## InCu2Sb(11-20) surface in P-6m2, 8.4 Å thick film
AM05 results
work function Φ: 4.33 eV

## zinc-blende SnC(110) surface, 7.1 Å thick hydrogen-passivated film
HSE06+D3(BJ) results
calculated VBM–CBM gap: 2.96 eV

## NiAl4 in R-3m, (10-11) surface, 7.3 Å film
DFT-PBE results
electronic DOS in a window of about ±0.2 eV centered on the Fermi energy: 0.467 states/eV per atom

## Mn(110) surface in Fm-3m, 12.4 Å thick film
DFT-PBE results
remark: doubtful
surface energy per unit area: 2.96 J m⁻²

## InGaSSe in P63mc, nanosheet, 1-layer slab
DFT-r2SCAN results
remark: doubtful: it includes the strain energy of another functional's geometry
formation energy: -0.68 eV/atom

## α-TiCl3 in R-3
DFT (LDA) results
magnetic moment: 0.25 μB/atom

## BiP(11-20) surface in R3m, 8.1 Å thick film
PW91 results
remark: doubtful: it includes the strain energy of another functional's geometry
surface energy per unit area: 0.33 J m⁻²

## SnSb2Se2Te2 in R3m
SevenNet-l3i5+D3(BJ) (machine-learned potential) results
Hill shear modulus: 16.84 GPa
Young's modulus E in the Hill approximation: 44.73 GPa
elastic stiffness constant C11: 71.28 GPa
elastic stiffness constant C12: 31.45 GPa
elastic stiffness constant C13: 34.81 GPa
elastic stiffness constant C33: 50.29 GPa